First-principles data

PET-MAD-S 1.6 (machine-learned potential) gives In₂PAs (I4̄2d) (ε = +1.5% along [001], all other strain components zero) an E_strain of 1.760 meV/atom and a uniaxial stress σ (positive in tension) of 1.302 GPa.
DFT-PBE predicts that hexagonal La₂O₃ (P3̄m1) ((0001) plane strained biaxially by +1%) has an E_strain of 2.105 meV/atom and an avg. in-plane stress (+ = tension) of 2.124 GPa.
GFN1-xTB (tight binding) predicts that cubic AlP (+2.4% uniaxial deformation along [110]) has an E_strain of 3.570 meV/atom and a uniaxial stress σ (positive in tension) of 2.191 GPa.
PBE+D3(BJ) gives Mo₄S₅Se₃ (Pm) ((001) plane strained biaxially by -1.6%) an E_strain of 8.060 meV/atom and an avg. in-plane stress (+ = tension) of -4.340 GPa.
PET-OMAD-S (machine-learned potential) predicts that MgZnSi2N4 (P21) (+1.5% biaxial strain in the (001) plane, other dimensions held) has an E_strain of 6.149 meV/atom and an avg. in-plane stress (+ = tension) of 6.096 GPa.
DFT (r2SCAN) gives an ultrathin sheet of HfSn₃Se₆S₂ (-1.5% equibiaxial in-plane strain) an E_strain of 5.364 meV/atom and a mean normal membrane stress (tension positive) of -1.385 N/m.
SevenNet-0 (machine-learned potential) gives Zr₁₂MnCoTe₄ (P6̄2m) ((0001) biaxial strain, ε_∥ = +3%, ε_⊥ = 0) an E_strain of 25.11 meV/atom and an avg. in-plane stress (+ = tension) of 5.908 GPa.
DFT (r2SCAN) gives BaSrZr2O6 (P4/mmm) (+2.4% biaxial strain in the (001) plane) an E_strain of 17.51 meV/atom and an avg. in-plane stress (+ = tension) of 7.898 GPa.
DFT-PBEsol predicts that GeSi7 (P-43m) (-1.5% biaxial strain in the (001) plane) has an E_strain of 4.813 meV/atom and an avg. in-plane stress (+ = tension) of -2.583 GPa.
SevenNet-l3i5 (machine-learned potential) predicts that Cd₅S₂SeTe₂ (I4̄m2) (-1.2% uniaxial deformation along [001]) has an E_strain of 0.295 meV/atom and a uniaxial stress σ (positive in tension) of -0.252 GPa.
PET-OMAD-S (machine-learned potential) gives Zr₄C₃N (R3̄m) ((0001) plane strained biaxially by -2.25%) an E_strain of 17.91 meV/atom and an avg. in-plane stress (+ = tension) of -10.60 GPa.
PET-OMat-S (machine-learned potential) gives Si2N2O (Cmc21) (+1.2% uniaxial strain along [010]) an E_strain of 1.270 meV/atom and a uniaxial stress σ (positive in tension) of 2.678 GPa.